crystal & space group & functional & result \\
\hline
Rb$_{2}$PdRh$_{2}$S$_{4}$ & Fmmm & r²SCAN & theoretical band gap 0.2 eV \\
KTl$_{2}$F$_{7}$ & Cmmm & r²SCAN & hole mass (along a) 3.7 m_e; hole mass (along b) 14 m_e; hole mass (along c) 16 m_e \\
HfNb5C4 & C2/m & r²SCAN & colour CIELAB (L*) 76; colour CIELAB (a*) 1; colour CIELAB (b*) 4; colour CIELAB (C*) 4 \\
Ba$_{2}$AgZnSn$_{2}$ & P-6m2 & r²SCAN & reflectance (450 nm) 27 %; reflectance (550 nm) 49 %; reflectance (633 nm) 51 %; reflectance (650 nm) 50 % \\
TeSe3O & P1 & r2SCAN+rVV10 & mean Bader basin volume (Te) 24.3 Å³; mean Bader basin volume (Se) 31.6 Å³; mean Bader basin volume (O) 15.3 Å³ \\
Ti$_{2}$IrPtCu$_{2}$In$_{2}$ & P-4m2 & r²SCAN & shear modulus 32.9 GPa; Young's modulus 92.6 GPa; Poisson ratio 0.41; density 11.1 g/cm³; hydrostatic bulk modulus 170 GPa; universal anisotropy index 7.7 \\
ScSbO3 & C2/c & r²SCAN & elastic constant (C46) -0.6 GPa \\
Au$_{8}$Zn$_{3}$ & C2/m & r²SCAN & interband ε2 (3 eV) 7.4; interband ε2 (5 eV) 4.5 \\
AgZnAl$_{6}$ & Amm2 & r²SCAN & states at the Fermi level per eV per atom of its element (Ag 4d) 0.083; states at the Fermi level per eV per atom of its element (Zn 3d) 0.016; states at the Fermi level per eV per atom of its element (Al 3p) 0.28 \\
Ir$_{6}$Zn$_{5}$Si & Immm & r²SCAN & mean Bader basin volume (Ir) 17.5 Å³; mean Bader basin volume (Zn) 9.5 Å³; mean Bader basin volume (Si) 8.0 Å³ \\
Li$_{4}$Sr$_{3}$As$_{4}$ & Immm & r²SCAN & energy of formation -1.1 eV per atom \\
Y$_{8}$As$_{3}$S$_{4}$ & C2/m & r²SCAN & colour CIELAB (L*) 58; colour CIELAB (a*) 7; colour CIELAB (b*) 4; colour CIELAB (C*) 9 \\
ZrAuSn2 & P4/mmm & r²SCAN & states at Fermi level with spin-orbit coupling 0.48 per eV per atom \\
K$_{4}$CeAc$_{3}$S$_{8}$ & R-3m & r2SCAN+rVV10 & energy above hull 5 meV/atom; cohesive energy 4.94 eV/atom; density 4.27 g/cm³; formation energy with spin-orbit coupling -2.173 eV/atom \\
Li$_{3}$Fe(BO$_{3}$)$_{2}$ & P-1 & r2SCAN+U & hole mass (at 9° from [1−10]) 7.7 m_e; hole mass (at 24° from [11−1]) 30 m_e \\
HfNi$_{5}$ & F-43m & r2SCAN + spin-orbit coupling & orbital moments (spins along a, Hf) -0.006 μB \\